| formula | symmetry | case | theory | remark | theoretical band gap [eV] |
|---|---|---|---|---|---|
| FeVP2S6 | C2 | -1% (001) biaxial strain | HSE | - | 2.3 |
| Ge2SbScTe5 | P3m1 | - | HSE | - | 0.6 |
| In3AlSb4 | Cm | Cm order with 42% unlike pairs | PBE0 | doubtful: the k-mesh, or the interpolation on it, may be too coarse | 1.2 |
| ordered CaZr0.5Ti0.5O3 | Fm-3m | - | TPSS | - | 2.6 |